Computed values

| compound | case | method | remark | minimum O–Hf bond length [Å] | longest O–Hf bond length [Å] | O(surface)-Si(adsorbate) bond distance [Å] |
|---|---|---|---|---|---|---|
| clean monoclinic HfO2(-111) surface | surface O atom (bonded to 2 Hf, and to Si of the adsorbate; 0.1 Å above the adsorbate-free surface's top heavy atom) beside reacted SiMe2(NMe2)2 (split into C4H12NSi (on Hf and O) and C2H6N (on Hf)), at a coverage of 0.76/nm² | r²SCAN+rVV10 | other products may be lower | 2.12 | 2.25 | 1.63 |